First-principles data

freestanding (100)-oriented ZrO₂ thin film 8 cation layers thick, cut from the ferroelectric orthorhombic Pca2_1 phase, polar axis c, in-plane lattice relaxed, with areas as cut, bare by one-shot HSE06 on r²SCAN+rVV10 orbitals and geometries (remark: not checked against measurements; the film left that phase as it relaxed, and what it became depends on the search) -> surface excess energy per unit area relative to the parent crystal, averaged over both sides 1.048 J/m^2, energy difference E − Em (m: bulk monoclinic P21/c phase) 272.9 meV per cation
purple plague (AuAl₂) by DFT-r2SCAN (remark: not checked against measurements) -> Al s contribution to the projected density of states at the Fermi level 8 %, PDOS_Al-p(EF)/ΣPDOS(EF) 75 %, Al d contribution to the projected density of states at the Fermi level 1 %, Au s contribution to the projected density of states at the Fermi level 2 %, PDOS_Au-p(EF)/ΣPDOS(EF) 9 %, Au d contribution to the projected density of states at the Fermi level 6 %
amorphous InGaZnO4 (cooled at 270 K/ps), O atom (bonded to 1 In and 2 Ga at 1.82 to 2.04 Å), defect-free, quenched sample 8 by HSE06 on r²SCAN geometries (remark: such values missed their lab check; a learned potential made the glass) -> ¹⁷O quadrupolar coupling constant C_Q 5.09 MHz
bare Ru(0001), (ethylcyclopentadienyl)(pyrrolyl)ruthenium adsorbed on a full inhibitor layer of acetic acid (bound by AcOH → C2H3O2* + ½ H2; 7.6 per nm²), less one molecule per cell,, 1.57 nm² cell by transition-state theory on r²SCAN+rVV10 (remark: not checked against measurements; with estimated vibrations) -> Arrhenius activation energy of molecular desorption at 250 °C 0.52 eV, log10 of the desorption prefactor of the molecularly adsorbed species in s⁻¹ at 250 °C 18.0, common logarithm of k_des in s⁻¹ for the molecularly adsorbed species leaving intact at 150 °C 11.7, common logarithm of k_des in s⁻¹ for the molecularly adsorbed species leaving intact at 250 °C 12.9
diamond cubic Si (Fd3̄m), Coᵢ-C_Si complex, charge 0, C2v symmetry, local vibrational mode: the highest of 3 found about its light atoms by HSE06 at r²SCAN's lattice (remark: further local modes may be missing) -> vibrational wavenumber in the harmonic approximation using a cell with 64 sites and a single k point 651 cm⁻¹
hydroxylated m-HfO₂(1̄11) with terminal and bridging OH coverages of 2.3 and 2.3 nm⁻², Cl atom (in Cl5Si2; bonded to Si; one of 3 alike) of the adsorbed product of the step O-H* + Si2Cl6 → O-Si(SiCl3)Cl2* + HCl (SiCl3 = trichlorosilyl), coverage 0.76 per nm² by r²SCAN+rVV10 (remark: the product may have lower forms) -> bonded Cl–Si distance 2.05 Å, z coordinate relative to the highest non-hydrogen atom of the slab without adsorbate 4.2 Å
amorphous SiO₂ with 4.1 OH per 100 Å² of surface, bis(ethylbenzene)molybdenum adsorbed on a full inhibitor layer of trimethoxy(propyl)silane (bound by Si(nPr)(OMe)3 + H* → SiC5H13O2* + CH4O; 2.8 per nm²), less one molecule per cell,, 1.45 nm² cell, gas at 10 Pa by transition-state theory on r²SCAN+rVV10 (remark: not checked against measurements; one patch of a glass that a learned potential made; the slab has a lower form; with estimated vibrations) -> log10 of the fractional coverage of physisorbed or chemisorbed intact molecules in equilibrium with the gas at 250 °C, not counting reactions -6.6
amorphous phase of In-Ga-Zn-O with 1:3:2 cation stoichiometry, Zn atom (bonded to 4 O; 3.48 Å from the defect) at an O vacancy (charge 0; the missing O was bonded to 3 In and 1 Ga; nearest metals Ga at 1.7 Å, In at 2.2 Å, In at 2.5 Å, In at 2.6 Å and Zn at 3.1 Å) by DFT-r2SCAN (remark: such values missed their lab check; a learned potential made the glass) -> ⁶⁷Zn C_Q 27.6 MHz, quadrupole asymmetry parameter η 0.61